Calculated properties

chalcopyrite BeSnAs2 (I-42d) by r2SCAN meta-GGA → formation enthalpy -0.25 eV per atom